## slab model of the monoclinic ZrO$_2$ (111) surface (P21/c, free-standing, 6 cation layers), bare, doped with 2 La for Zr and 1 O vacancy per 49 Å² cell, dopants in the second cation layer
r2SCAN+rVV10 results
remark: not checked against measurements
mean effective co-ordination number of lanthanum: 7.15
average La–ligand distance in the first coordination shell: 2.450 angstrom
mean net atomic charge of La from Bader analysis: 2.16 e
distance between the two closest La atoms: 3.65 angstrom
shortest La–V_O distance: 3.51 angstrom
mean change of the bond vectors well away from the dopants: 0.07 angstrom

## free-standing HfO$_2$ slab (parent phase: polar orthorhombic Pca21, orientation: (111), cation layers: 6), polar axis c, with 1 × (OH⁻ added on the positive face and H⁺ added on the negative face), doped with 2 La for Hf and 1 O vacancy per 45 Å² cell, dopants in the middle layers
r2SCAN+rVV10 results
remark: not checked against measurements
mean effective co-ordination number of lanthanum: 7.85
average La–ligand distance in the first coordination shell: 2.451 angstrom
mean net atomic charge of La from Bader analysis: 2.14 e
distance between the two closest La atoms: 3.49 angstrom
shortest La–V_O distance: 3.36 angstrom
mean change of the bond vectors well away from the dopants: 0.08 angstrom

## free-standing Hf$_{0.5}$Zr$_{0.5}$O$_2$ slab (parent phase: polar orthorhombic Pca21, orientation: (100), cation layers: 6), polar axis c, Hf and Zr in alternate planes, 1×2 cell, bare, doped with 1 La for Hf and 1 F for O per 51 Å² cell, dopants in the outermost cation layer at the face with the lower vacuum level before doping
r2SCAN+rVV10 results
remark: not checked against measurements; the doped film is only metastable
mean effective co-ordination number of lanthanum: 4.0
average La–ligand distance in the first coordination shell: 2.312 angstrom
mean net atomic charge of La from Bader analysis: 2.20 e
mean cation CN of F: 2
average F–ligand distance in the first coordination shell: 2.290 angstrom
mean net atomic charge of F from Bader analysis: -0.79 e